With DFT-HSE06, we obtain for the (10-2) surface of Mg5Si2O8F2 in P21/c (ending in F over Mg, from the bulk band edges) an ionization potential of 7.51 eV.
Calculations on the (130) surface of Sn5TeSe4 in I4 (ending in Sn5TeSe4 over Sn5TeSe4, from the bulk band edges) with DFT-HSE06 yield an ionization potential of 4.19 eV.
Calculations on the H interstitial in defect spinel Zn2Ti3O8 with DFT-HSE06 (remark: further charges may be stable) yield a transition level above valence band (+1/0) of 3.86 eV and a transition level below conduction band (+1/0) of 0.56 eV.
With r2SCAN with HSE06 band edges, we obtain for a Mg interstitial in inverse spinel magnesium gallate in Imma (under the most favorable growth conditions for the defect) (remark: further charges may be stable) a formation energy with Fermi level at valence band top (charge +2) of -3.04 eV.
With r2SCAN with HSE06 band edges, we obtain for a F interstitial in lithium hexafluorogermanate in P42/mnm a zero phonon line (electron capture at charge 0) of 5.44 eV, a relaxation energy (electron capture at charge 0) of 3.01 eV, a mean phonon energy (electron capture at charge 0) of 61 meV, a lower bound on the Huang Rhys factor (electron capture at charge 0) of 49.3, a classical barrier to nonradiative capture (electron capture at charge 0) of 0.49 eV and an emission peak if radiative (electron capture at charge 0) of 2.43 eV.
With r2SCAN+rVV10, we obtain for a self-trapped hole (STH) in BiSbTe3 in R3m (remark: no self-trapped carrier was found) a trapping energy of 0.00 eV.
Calculations on the (001) bismuth trifluoride surface in Pnma (F (out of 3 F) termination above 2 F (out of 3 F) and Bi) with DFT-r2SCAN yield an empty surface states below conduction bottom of 0.27 eV and a tensile surface stress averaged over directions of -0.1 N/m.
Calculations on C on Si's site next to a vacancy of Si in α-quartz SiO2 in P3221 with DFT-HSE06 (remark: C_Si–v_Si(-4) may not be converged; C_Si–v_Si can rearrange into a lower defect; shallow levels aren't counted) yield a lowest stable charge of -4 e.
Calculations on the (001) Cu2WO4 surface in P-1 (half a layer of Cu termination above CuO) with DFT-r2SCAN yield an outer atoms move out from slab middle (Cu) of -1.65 Å.
Calculations on AsS2 in P21 with r2SCAN+rVV10 yield an energy above hull of 18 meV/atom, a cohesive energy of 3.20 eV/atom and a density of 3.39 g/cm³.
With r2SCAN+rVV10 with HSE06 band edges, we obtain for a P interstitial in Sr3ScP3 in P21/c (under the most favorable growth conditions for the defect) (remark: further charges may be stable) a formation energy with Fermi level in mid gap of 1.85 eV.
Calculations on the H interstitial in Sr2YAlTe5 in Cmc21 (under the most favorable growth conditions for the defect) with r2SCAN+rVV10 with HSE06 band edges yield a formation energy with Fermi level in mid gap of 1.57 eV.